Calculated properties

According to GGA-PBE, MoAlN (space group P4/nmm) has a volume of 12.4 Å³/atom.
According to GGA-PBEsol, SnSi₇ (space group Cm) has a volume of 21.5 Å³/atom.
According to DFT-LDA, SrNiSnH (space group P4/nmm) (+1.2% (100) biaxial strain) has a lattice constant c of 8.005 Å, a density of 6.001 g/cm³, a mean distance to the nearest neighbour of 2.461 Å, a shortest distance from Ni to its first shell of neighbours of 2.470 Å, a longest distance from Ni to its first shell of neighbours of 2.479 Å and a strain normal to the (100) plane of -0.660 %.
At the GGA-PBE level, scandium tantalate (space group P4̄m2) (constrained to the YTaO₄ lattice) (remark: doubtful) shows a hole mass (harmonic mean over directions) of 1.828 m_e.